Calculated properties

crystal & method & remark & static dielectric constant \\
\hline
amorphous In0.68Ga0.32O1.5 & r2SCAN & a learned potential made the glass & 15.800 \\
amorphous La64Al27Zr9 oxide & r2SCAN & a learned potential made the glass & 20.233 \\
amorphous SiO2-Al2O3-GeO2 (molar ratio 71.8:17.6:10.6) & r2SCAN & a learned potential made the glass & 5.083 \\
amorphous Si0.54Al0.46O0.73N0.7 & r2SCAN & a learned potential made the glass & 8.605 \\
amorphous Zr45Hf36Mg19 oxide & r2SCAN & a learned potential made the glass & 22.019 \\
amorphous Nb2O5-Ta2O5-TiO2 (molar ratio 61.1:15.9:23) & r2SCAN & a learned potential made the glass & 22.971 \\
amorphous ZnO-Ga2O3-In2O3 (22 mol% Ga2O3 and 11.3 mol% In2O3, balance ZnO) & r2SCAN & a learned potential made the glass & 12.999 \\
amorphous Si0.41C0.05N0.25H0.29 (mass density 1.886 g cm⁻³) & r2SCAN & a learned potential made the glass & 6.747 \\